DFT results

tetragonal CaSrS2 (space group I41/amd)
functional: DFT (r2SCAN)
band gap change under 1% in-plane tensile strain: 33 meV